DFT results

monoclinic NbMo2O8F [P21/m]; HSE06+D3; V/N 13 Å3/atom
B2 CoGa [Pm-3m], (110) surface; r2SCAN; vacuum work function 4.8 eV
Sn6As4OS [Cm]; r2SCAN; V/N 24 Å3/atom
tetragonal Ti5Ru2O2 (titanium ruthenium oxide) [I4/mmm]; r2SCAN; magnetic moment 0.0 μB per atom